LDA gives BaCaN4 (C2) a N(E) within ~0.4 eV of E_F of 0.470 states/eV per atom.
BEEF-vdW predicts that Al-site Zn (site 2 of 3) in Ba7Al10 (No. 166) (1 in 20) has a N(E) within ~0.4 eV of E_F of 0.514 states/eV per atom.
r²SCAN predicts that a neutral P vacancy (site 8 of 8) in In3GaAl4P8 (No. 156) (48-atom cell) has a net magnetic moment of the simulation cell (spin only) of 1 μ_B and a max. atomic spin moment m_s of 0.106 μ_B.
MGGAC gives Hf5Se4 (I4/m) a N(E) within ~0.4 eV of E_F of 0.477 states/eV per atom.
HSE06 gives Bi substituting for Sn in Sr2CaSnTe4 (P2/m) (1 in 4) a substitution energy E_sub of 1.45 eV.
PBEsol predicts that RuRhNi2Cu8 (No. 139) has a N(E) within ~0.4 eV of E_F of 0.900 states/eV per atom, a degree of spin polarisation around E_F of -1.45 %, a highest Gamma-point phonon wavenumber of the calculated cell of 276.8 1/cm, a max. atomic spin moment m_s of 0.518 μ_B and an enthalpy of mixing ΔH_mix from the P4/mmm end members RhNiCu4 and RuNiCu4 of 14.41 meV/atom.
PET-MAD-S 1.6 (machine-learned potential) gives Ca2AgAu3Ge2S4Se4 (No. 3) an enthalpy of formation of -0.74 eV atom⁻¹.
r2SCAN+rVV10 gives the Co6GaAl5 (010) surface (No. 65) (6.0 Å film) a surface energy σ of 2.70 J/m^2.
rSCAN gives CaAs2 (No. 62) (remark: doubtful: it includes the strain energy of another functional's geometry) an enthalpy of formation of -0.86 eV atom⁻¹.
r2SCAN+rVV10 predicts that Ti-site Fe (site 2 of 2) in ZrTi4N2 (No. 166) (1 in 16) has a substitution energy E_sub of 2.00 eV.
PBEsol predicts that In-site Ge in HfIn2 (No. 123) (1 in 16) has a substitution energy E_sub of -0.29 eV.
PBEsol+DMFT gives the L12 CrPt3 (111) surface (4.5 Å film) a largest long-lived d-shell local moment in the paramagnetic state of 3.843 μ_B and a largest unscreened (instantaneous) d-shell local moment of 4.017 μ_B.
r²SCAN predicts that Zr-site Hf in YZrCo2 (No. 123) (1 in 8) has an a-axis length of 3.273 angstrom, a c of 6.647 angstrom, a ⟨d_NN⟩ (dopant site, 8-fold coordination) of 2.733 angstrom and a relative change in volume per atom of -0.298 %.
MACE-MPA-0 (machine-learned potential) predicts that a neutral Zr antisite on the Hf site in HfZr2 (No. 191) (36-atom cell, Zr-rich) has a formation enthalpy of 0.08 eV.
BEEF-vdW gives a neutral Be vacancy (10-fold site) in Be17Ta2 (No. 166) (38-atom cell, Ta-rich) (remark: doubtful: it includes the strain energy of another functional's geometry) a formation enthalpy of 1.30 eV.
PET-OMat-S (machine-learned potential) predicts that Sc2IrAl (P4/mmm) has a lowest Γ-point phonon frequency excluding acoustic modes (imaginary reported as negative) of 131.4 1/cm.
rev-vdW-DF2 predicts that ordered ZrS0.2Se1.8 (No. 8) has an atomic volume of 24.9 Å3/atom.
SevenNet-0 (machine-learned potential) predicts that RbLiRuF6 (P312) has an atomic volume of 17.0 Å3/atom.
PBEsol predicts that Ba substituting for Sr in Sr3CaSe4 (Pm-3m) (1 in 12) has an a-axis length of 6.159 angstrom, a ⟨d_NN⟩ (dopant site, 6-fold coordination) of 3.148 angstrom and a relative change in volume per atom of 1.345 %.
PBEsol predicts that the Ti2WAl (110) surface (No. 225) (6.7 Å film) has a computed bandgap energy of 0.00 eV.
DD-r2SCANH gives neutral interstitial F in RbLiSiF6 (No. 149) (27-atom cell) (remark: doubtful) a computed largest energy gap near the Fermi level of 9.584 eV.
r²SCAN predicts that Ti2ZnN (Cmcm) has a computed bandgap energy of 0.00 eV.
HSE06+D3 predicts that a two-dimensional structure of CdAt2 (No. 164) (3 layers) has a computed bandgap energy of 2.41 eV.
HSE06 predicts that Ni-site Mn in PdCo2NiGe2 (No. 156) (1 in 6) has a N(E) within ~0.4 eV of E_F of 0.238 states/eV per atom, a degree of spin polarisation around E_F of -15.36 % and a max. atomic spin moment m_s of 3.587 μ_B.